Simulation summary

CaZrCo2 in P4/mmm by rSCAN => DOS spin polarization near E$_{F}$ -22.08 %, highest spin moment of any atom 1.295 μB
Ni$_{7}$Ag in Fm$\bar{3}$m by r2SCAN-L => DOS spin polarization near E$_{F}$ -76.77 %, highest spin moment of any atom 0.671 μB
Y$_{2}$MoNbSi$_{2}$ in P$\bar{4}$m2 by DFT-PBEsol => DOS spin polarization near E$_{F}$ -6.79 %, elastic stiffness c11 145.5 GPa, elastic stiffness c12 150.8 GPa, elastic stiffness c13 66.15 GPa, elastic stiffness c33 203.6 GPa, elastic stiffness c44 75.72 GPa
TiV$_{2}$CN$_{2}$ in P3m1 by DFT-HSE06 => DOS spin polarization near E$_{F}$ -61.14 %, isotropic shear modulus μ (Hill approximation) 210.5 GPa, aggregate Young's modulus Y (VRH) 515.2 GPa, elastic stiffness c11 578.4 GPa, elastic stiffness c12 192.3 GPa, elastic stiffness c13 97.54 GPa
NdOs$_{2}$Al$_{2}$B in P4/mmm by DFT-PBEsol => DOS spin polarization near E$_{F}$ 77.39 %
NiF$_{3}$ in R$\bar{3}$c, on the lattice of PdF3 by DFT (LDA) (remark: doubtful) => DOS spin polarization near E$_{F}$ -50.55 %
ordered Sc$_{2}$Hf$_{0.5}$Ti$_{0.5}$In$_{3}$ in I4/mmm by HISS => DOS spin polarization near E$_{F}$ 25.03 %, highest spin moment of any atom 0.591 μB
MnPdNi4 in F-43m by DFT-HSE06 (remark: doubtful) => DOS spin polarization near E$_{F}$ -47.79 %
ZrCrAu$_{8}$ in P4/m, on the lattice of ZrTiAu8 by WC (remark: doubtful) => DOS spin polarization near E$_{F}$ 41.59 %
PdRuF6 in R-3, -1% biaxial strain in the (0001) plane by DFT-PBEsol (remark: doubtful: a missing or small moment may come from starting with too little spin, or none) => DOS spin polarization near E$_{F}$ 14.22 %
ReTiMoS$_{6}$ in P3m1 by r2SCAN+D3(BJ) (remark: doubtful) => DOS spin polarization near E$_{F}$ 39.63 %
Mg$_{3}$Sc$_{4}$Rh in P4/mmm by DFT-r2SCAN => DOS spin polarization near E$_{F}$ 5.86 %
Ba$_{2}$IrNiO$_{6}$ in Fm$\bar{3}$m, +2% biaxial strain in the (001) plane by DFT-PBEsol => DOS spin polarization near E$_{F}$ 40.69 %, highest spin moment of any atom 1.655 μB
Sc4ZrTiIn6 in I4/mmm by DFT-PBEsol => DOS spin polarization near E$_{F}$ 15.53 %, highest spin moment of any atom 0.360 μB
Rh$_{3}$NiGa$_{2}$ in P$\bar{3}$m1 by DFT-r2SCAN (remark: doubtful: two programs disagree under PBEsol) => DOS spin polarization near E$_{F}$ -61.04 %
LuCo$_{4}$Au in F$\bar{4}$3m by r2SCAN+rVV10 => DOS spin polarization near E$_{F}$ -67.96 %, highest spin moment of any atom 1.827 μB
Au2CrO2 in P-3m1 by HISS => DOS spin polarization near E$_{F}$ 58.91 %, highest spin moment of any atom 2.612 μB
InMnSn in P4/nmm by TM (remark: doubtful) => DOS spin polarization near E$_{F}$ -38.26 %
tetragonal Fe₂ErSi₂ in No. 139, (001) in-plane biaxial strain of +1% by DFT-PBEsol => DOS spin polarization near E$_{F}$ -73.20 %, highest spin moment of any atom 2.636 μB, mean in-plane stress σ$_{∥}$ (positive = tensile) 2.056 GPa
Sr2Mn2OSe2F2 in I4/mmm, at 12 GPa by r2SCAN-L => DOS spin polarization near E$_{F}$ 49.02 %, highest spin moment of any atom 4.281 μB
CaCuF$_{6}$ in R$\bar{3}$, -1.6% biaxial strain in the (0001) plane by WC => DOS spin polarization near E$_{F}$ 99.89 %, highest spin moment of any atom 0.470 μB
MnGa$_{2}$Sn$_{6}$ in P$\bar{6}$2m by LAK (remark: not the ground state; doubtful) => DOS spin polarization near E$_{F}$ -25.07 %
L12 NiPt3 in Pm-3m by DFT (LDA) (remark: doubtful) => DOS spin polarization near E$_{F}$ -38.61 %
intermetallic CeAu₂Mg in No. 225 by DFT (LDA) => DOS spin polarization near E$_{F}$ 46.99 %, highest spin moment of any atom 0.409 μB
VFeBi in P6$_{3}$/mmc by DFT-PBEsol (remark: doubtful) => DOS spin polarization near E$_{F}$ 29.52 %, highest spin moment of any atom 1.084 μB
Dy$_{4}$Ni$_{4}$BiSb$_{3}$ in P$\bar{4}$3m by DFT-PBEsol => DOS spin polarization near E$_{F}$ -90.77 %, highest spin moment of any atom 4.807 μB
NbRu2Fe in I4/mmm by DFT (LDA) => DOS spin polarization near E$_{F}$ -25.68 %, highest spin moment of any atom 3.001 μB
V3Mo3Au2 in R32 by r2SCAN-L => DOS spin polarization near E$_{F}$ -2.45 %, highest spin moment of any atom 0.741 μB
CoIrNi$_{2}$Cu$_{8}$ in I4/mmm by DFT-PBEsol (remark: doubtful) => DOS spin polarization near E$_{F}$ -21.88 %
TiSTe in P$\bar{6}$m2, on the lattice of MoSTe by r2SCAN+rVV10 (remark: doubtful) => DOS spin polarization near E$_{F}$ 52.79 %, highest spin moment of any atom 0.757 μB
Mn2CoSn in F-43m, +1% biaxial strain in the (111) plane by optB88-vdW (remark: doubtful: the run may have ended in a false, metastable or unconverged electronic or spin state) => DOS spin polarization near E$_{F}$ -59.84 %, highest spin moment of any atom 3.342 μB
Ni$_{2}$AuSi in P4/mmm, on the lattice of Ni2AuGa by DFT-HSE06 => DOS spin polarization near E$_{F}$ 21.33 %